The etch step (*O)3SiCl + H2O(g) → (*O)3Si(OH) + HCl(g) (H2O replacing Cl) on α-cristobalite SiO2(101) with 4.9 single silanols per nm² (1.63 nm² cell) was studied in HSE06-D3(BJ)//r2SCAN+rVV10 with a ωB97M-V cluster correction (remark: r2SCAN+rVV10 missed its lab check on barriers; a higher saddle may lie on the way), where its activation energy Ea with respect to the adsorbed reactant state equals 1.11 eV, its ETS (relative to separated reactants) equals 0.38 eV and its backward barrier from the surface-bound products equals 0.93 eV.